Calculated properties

FeCuGa2 [Fm-3m] / DFT-r2SCAN / shear modulus μ 52 GPa / modulus of elasticity in tension 137 GPa
Na$_2$CuV$_2$O$_8$ [P2$_1$] / r²SCAN+U / shear modulus μ 18 GPa / modulus of elasticity in tension 46 GPa
K$_2$La$_2$AlNb$_2$O$_{10}$ [I4/mmm] / DFT-r2SCAN / shear modulus μ 60 GPa / modulus of elasticity in tension 154 GPa
SrPoO$_3$ [R-3] / DFT-r2SCAN / shear modulus μ 27 GPa / modulus of elasticity in tension 70 GPa
MgTa$_{36}$Si$_{17}$C$_{18}$ [P-6m2] / DFT-r2SCAN / shear modulus μ 119 GPa / modulus of elasticity in tension 305 GPa
ZnIn$_2$SnN$_4$ [I-42m] / r²SCAN+rVV10 / shear modulus μ 59 GPa / modulus of elasticity in tension 157 GPa
YRh$_2$Si$_2$ [I4/mmm] / DFT-r2SCAN / shear modulus μ 96 GPa / modulus of elasticity in tension 242 GPa
VO[BO2F(OH)] [P-1] / r²SCAN+U+rVV10 / shear modulus μ 24 GPa / modulus of elasticity in tension 56 GPa
Rh$_3$Ge$_2$ [P-3m1] / DFT-r2SCAN / shear modulus μ 69 GPa / modulus of elasticity in tension 184 GPa
Li$_4$GeSiO$_6$ [Pmn2$_1$] / DFT-r2SCAN / shear modulus μ 49 GPa / modulus of elasticity in tension 123 GPa
Pa$_2$GeO$_6$ [Cm] / DFT-r2SCAN / shear modulus μ 58 GPa / modulus of elasticity in tension 153 GPa
NaBC [P-6m2] / DFT-r2SCAN / shear modulus μ 118 GPa / modulus of elasticity in tension 278 GPa
GeSb(PO$_4$)$_3$ [R-3] / DFT-r2SCAN / shear modulus μ 59 GPa / modulus of elasticity in tension 142 GPa
Hf5Pt2Cu3In3Sn2 [Cm] / DFT-r2SCAN / shear modulus μ 70 GPa / modulus of elasticity in tension 178 GPa
ThNi2Si2 [I4/mmm] / DFT-r2SCAN / shear modulus μ 82 GPa / modulus of elasticity in tension 210 GPa
Ir3Pb7 [Im-3m], no spin / DFT-r2SCAN / shear modulus μ 32.9 GPa / modulus of elasticity in tension 88.1 GPa
Pt$_2$TiAl [P6$_3$/mmc] / DFT-r2SCAN / shear modulus μ 66 GPa / modulus of elasticity in tension 178 GPa
Tl2WO6 [P42/mnm] / DFT-r2SCAN / shear modulus μ 49.6 GPa / modulus of elasticity in tension 135 GPa
Ni$_3$Ga$_2$Si$_4$ [Immm] / DFT-r2SCAN / shear modulus μ 68 GPa / modulus of elasticity in tension 179 GPa
Co$_3$Ge$_2$ [Pnma] / DFT-r2SCAN / shear modulus μ 80 GPa / modulus of elasticity in tension 207 GPa
MnAu$_6$Al$_2$ [P-62m] / DFT-r2SCAN / shear modulus μ 32 GPa / modulus of elasticity in tension 91 GPa
TaMnCoAl [F-43m] / DFT-r2SCAN / shear modulus μ 146 GPa / modulus of elasticity in tension 360 GPa
Pd$_4$Ag$_3$Hg [Cmcm] / DFT-r2SCAN / shear modulus μ 38 GPa / modulus of elasticity in tension 106 GPa
ScHf$_6$TaGe$_{16}$ [Cmm2] / DFT-r2SCAN / shear modulus μ 74 GPa / modulus of elasticity in tension 184 GPa
NaLa$_{12}$Sn$_2$VO$_{24}$ [R3] / DFT-r2SCAN / shear modulus μ 33 GPa / modulus of elasticity in tension 90 GPa
U3Zr2C5 [C2/m] / DFT-r2SCAN / shear modulus μ 99 GPa / modulus of elasticity in tension 246 GPa
Ir$_5$Al$_4$Si$_2$ [P-3m1] / DFT-r2SCAN / shear modulus μ 108 GPa / modulus of elasticity in tension 280 GPa
NiTa2O6 [P321] / r²SCAN+U / shear modulus μ 109 GPa / modulus of elasticity in tension 281 GPa
Mg$_3$HfTi$_5$O$_3$N$_6$ [I4mm] / DFT-r2SCAN / shear modulus μ 172 GPa / modulus of elasticity in tension 414 GPa
NaTaPd$_6$ [P4/mmm] / DFT-r2SCAN / shear modulus μ 64 GPa / modulus of elasticity in tension 167 GPa
Sc$_4$Hf$_3$WN$_8$ [R-3m] / DFT-PBEsol / shear modulus μ 179 GPa / modulus of elasticity in tension 437 GPa
Ag4WS5 [I-4] / r²SCAN+rVV10 / shear modulus μ 8 GPa / modulus of elasticity in tension 23 GPa